Ag2ZnSnS4 (space group I-42m)
functional: PBEsol
highest zone-centre vibration of the computed cell: 335.1 cm⁻¹

Co$_3$NiSi$_2$ (space group P-4m2)
functional: PET-OMat-S (machine-learned potential)
highest zone-centre vibration of the computed cell: 412.3 cm⁻¹

Nb3WAl2 (space group P4/mmm)
functional: MACE-MPA-0 (machine-learned potential)
highest zone-centre vibration of the computed cell: 299.0 cm⁻¹

Rb$_5$AgO$_2$Te (space group P4/mmm)
functional: r²SCAN
highest zone-centre vibration of the computed cell: 521.5 cm⁻¹

SnGe$_7$Si$_4$ (space group P1)
functional: PBEsol
remark: doubtful: it relaxed to a cell whose proportions differ from the given one's by over 8%
highest zone-centre vibration of the computed cell: 459.3 cm⁻¹
energy of mixing from Ge2Si and Sn2Si in the Imma structure: 10.68 meV/atom

LaAgW$_2$O$_8$ (space group I-4)
functional: r²SCAN
highest zone-centre vibration of the computed cell: 925.2 cm⁻¹

In$_4$Al$_2$AsPSb$_4$ (space group C2)
functional: HSE06
highest zone-centre vibration of the computed cell: 346.5 cm⁻¹
energy of mixing from In2AlPSb2 and In2AlAsSb2 in the Imm2 structure: -0.600 meV/atom

FeCoNiZnN (space group Pmmm)
functional: PET-OMat-S (machine-learned potential)
highest zone-centre vibration of the computed cell: 679.4 cm⁻¹

SrCaN12 (space group F222)
functional: r²SCAN
highest zone-centre vibration of the computed cell: 2185 cm⁻¹
energy of mixing from SrN6 and CaN6 in the Fddd structure: 2.316 meV/atom

LaAlS$_2$ (space group Pm)
functional: PBEsol
highest zone-centre vibration of the computed cell: 395.4 cm⁻¹

1T-TiS$_2$
functional: HSE06+D3(BJ)
highest zone-centre vibration of the computed cell: 415.1 cm⁻¹

ZnAt2 (space group C2/c)
functional: optPBE-vdW
highest zone-centre vibration of the computed cell: 173.0 cm⁻¹